Computed values

compound & space group & method & remark & result \\
\hline
C$_{14}$H$_{9}$ClN$_{4}$O$_{2}$ & P2$_{1}$ & DFT-HSE06 & - & calculated electronic band gap 3.01 eV \\
Ir2 Mg3 Mn1 & Fd$\bar{3}$m & DFT-r2SCAN & - & size of the spin moment per manganese atom with spin-orbit interaction included 3.34 μB \\
Cs2LiPa2Se6 & C2/m & r2SCAN+rVV10 & - & effective DOS N$_{v}$ (T = 300 K) 9.1e+20 cm⁻³; energy separation to the next valence band of the same spin 1.64 eV; depth of the opposite-spin valence-band top below the VBM 1.68 eV \\
Ag3 As1 Br2 F6 & C2/m & DFT-r2SCAN & - & electron effective mass 0.44 m0 \\
Na1 Se2 Yb1 & R$\bar{3}$m & DFT-r2SCAN & - & CIELAB lightness L* 41; CIELAB a* -2; colour coordinate b* -11; CIELAB chroma C* 11 \\
N1 O2 Sn1 Y1 & P6$_{3}$cm & r2SCAN shifted to the HSE06 gap & - & real part of the refractive index at 589 nm with the electric field perpendicular to c 2.20; c-axis refractive index at 589 nm 2.13 \\
Rh1 Y2 & C2/m & DFT-r2SCAN & - & yttrium 4d density of states at the Fermi energy per eV per yttrium atom 0.94; rhodium 4d density of states at the Fermi energy per eV per rhodium atom 0.25 \\
Pd7InS2 & I4/mmm & DFT-r2SCAN & - & second-order elastic constant C$_{11}$ 188 GPa; second-order elastic constant C$_{12}$ 131 GPa; second-order elastic constant C$_{13}$ 128 GPa; second-order elastic constant C$_{33}$ 184 GPa; second-order elastic constant C$_{44}$ 35.2 GPa; second-order elastic constant C$_{66}$ 47.2 GPa \\
B2 Br8 K1 Rb1 & R$\bar{3}$ & r2SCAN+rVV10 & - & electron effective mass 1.50 m0 \\
Al3 Ir1 Pt2 & P4/mmm & DFT-r2SCAN & - & 450 nm reflectance 45 %; 550 nm reflectance 44 %; 633 nm reflectance 49 %; 650 nm reflectance 51 % \\
Al2 Ga3 Sc3 & Cmcm & DFT-r2SCAN & - & D(E$_{F}$) 0.62 per eV per atom \\
C5H6O2S3Se & P21/c & r2SCAN+rVV10 shifted to the HSE06 gap & - & long-wavelength refractive index 1.99; electronic dielectric constant 3.98; real part of the complex refractive index at 589 nm 2.12; long-wavelength birefringence 0.155; birefringence at 589 nm 0.236; direct optical absorption onset E$_{onset}$ at 1 μm⁻¹ 2.66 eV \\
Ac1 H6 Ru1 Tl1 & P3m1 & DFT-r2SCAN & - & energy offset between the first and second valence bands 0.89 eV \\
C$_{4}$H$_{8}$Cl$_{2}$CuN$_{2}$O$_{4}$ & C2/c & r2SCAN+rVV10 & - & avg. Bader charge (N) -0.71 e; avg. Bader charge (H) 0.42 e; avg. Bader charge (Cu) 1.18 e; avg. Bader charge (C) 0.48 e; avg. Bader charge (O) -0.94 e; avg. Bader charge (Cl) -0.65 e \\
B2 Mn1 Mo2 & P4/mbm & DFT-r2SCAN & metallic, and in good metals electrons carry most of the heat & κ$_{e}$ at 300 K (Wiedemann–Franz, PBEsol) 19 W/mK; ratio of bulk modulus to shear modulus 1.45; longitudinal wave speed c$_{L}$ 7.97 km s⁻¹; shear sound velocity 4.78 km s⁻¹; Debye velocity 5.29 km s⁻¹; Debye temperature T$_{D}$ 716 K; minimum lattice thermal conductivity κ$_{min}$ 2.0 W/mK \\
Ba1 S4 Sn1 Sr2 & Imma & r2SCAN+rVV10 & - & DOS effective mass m$_{d}$* of the conduction band 0.56 m0; effective density of states in the conduction band at 300 K 1.1e+19 cm⁻³; splitting between the lowest and second-lowest conduction bands 0.06 eV; effective mass of holes 1.1 m0; hole density-of-states effective mass 2.1 m0; effective DOS N$_{v}$ (T = 300 K) 7.6e+19 cm⁻³ \\
HgMn2SnCl8 & P2/m & r2SCAN+U+rVV10 & - & electron effective mass m$_{e}$* at 10° to [10$\bar{1}$] 0.79 m0; electron effective mass m$_{e}$* at 7° to [101] 1.7 m0; m$_{e}$*[010] 2.4 m0 \\
As2 Ba1 Sr1 Zn1 & Cmc2$_{1}$ & r2SCAN+rVV10 & - & principal EFG component V$_{zz}$ at the Ba site 9.36 ×10²¹ V/m²; EFG asymmetry (Ba) 0.68; size of the Ba NMR quadrupolar coupling C$_{Q}$ 53.4 MHz; highest zero-field quadrupole resonance frequency of the Ba nuclei 28.7 MHz; principal EFG component V$_{zz}$ at the Sr site 3.61 ×10²¹ V/m²; EFG asymmetry (Sr) 0.10 \\
Ce1 Rb1 Se4 Ti1 & P2$_{1}$/m & r2SCAN+rVV10 & - & opposite-spin valence band edge below the VBM 0.81 eV; opposite-spin conduction band edge above the CBM 0.31 eV \\
Al1 Ga10 Hf4 Zn1 & P4mm & DFT-r2SCAN & - & mean Bader atomic volume of hafnium 15.0 Å^3; mean Bader atomic volume of zinc 15.2 Å^3; mean Bader atomic volume of gallium 17.6 Å^3; mean Bader atomic volume of aluminum 14.3 Å^3 \\
B10 Rh14 Sr5 & Fmmm & DFT-r2SCAN & - & bulk modulus B 183 GPa \\
NiS2O6F2 & P-3 & GW (G0W0@r2SCAN) & - & calculated direct band gap 7.16 eV; calculated E$_{g}$^SOC 7.12 eV; VBM splitting between the two spin channels 0.37 eV; absolute energy difference between the majority- and minority-spin CBMs 1.04 eV; Z factor at the valence band edge 0.74; Z factor at the conduction band edge 0.71 \\
Nb1 Ni1 Rh1 Zn1 & I$\bar{4}$m2 & DFT-r2SCAN & - & occupation n_3d per Zn atom 9.9; centre of gravity of the occupied Zn 3d states with respect to the Fermi energy -7.72 eV \\
Tl2Sm2NpS6 & C2/m & r2SCAN+rVV10 & - & minimum neptunium–sulfur bond distance d$_{min}$ 2.70 Å; minimum samarium–sulfur bond distance d$_{min}$ 2.79 Å; minimum thallium–sulfur bond distance d$_{min}$ 3.20 Å \\